DFT results

ωB97M-V/SMD//B3LYP-D4 with no outer waters gives aqueous [Sn(C6H4O2)(OH)2(H2O)2] (octahedral, singlet, ligand bound by 2 phenolic O; ligand, in any protonation state: catecholate) a Wiberg bond order from Sn to the ligand's phenolic O of 0.51, a Wiberg bond order of the Sn–hydroxide bond of 0.63 and a Wiberg bond order between Sn and coordinated water of 0.29.
r2SCAN+rVV10 gives TaCl<sub>5</sub> on bare C-type (bixbyite) Y<sub>2</sub>O<sub>3</sub>(111) (not dissociated, surface concentration 0.52E14 cm-2) a surface preparation energy (distortion to the adsorption geometry) of 1.67 eV, a ΔE<sub>def</sub> of the adsorbate of 1.94 eV, a ΔE<sub>int</sub> of the deformed adsorbate and slab of -7.76 eV, a nonlocal dispersion contribution to the adsorption energy of -0.56 eV, an adsorption-induced change in zero-point energy of 0.01 eV and a highest harmonic wavenumber of the adsorbate of 395 cm⁻¹.
r²SCAN gives a Ga atom (bonded to 4 O; 3.34 Å from the defect) at interstitial H (charge +1; as a hydroxyl; nearest metals Ga at 2.4 Å, In at 2.6 Å, Zn at 2.8 Å, Ga at 3.2 Å and Zn at 3.3 Å) in low-density a-InGaZnO<sub>4</sub> (ρ = 4.75 g/cm³) (remark: such values missed their lab check; a learned potential made the glass) a ⁷¹Ga quadrupolar coupling constant C_Q of 16.5 MHz and a η (EFG) of 0.72.
HSE gives N on As's site next to a vacancy of Ga in zinc-blende GaAs (space group F-43m) (charge -2, spin 1/2, about C1 symmetry, nucleus: Ga with 4 As at 2.46 to 2.50 Å, 2.47 Å from the atom with the most spin) a spin density integrated over the atom's Voronoi cell of 0.036 electrons, a s-orbital spin population in the atom's PAW sphere of 0.002 electrons, a p contribution to the site's PAW-sphere spin magnetisation of 0.022 electrons and a d-orbital spin population in the atom's PAW sphere of 0.006 electrons.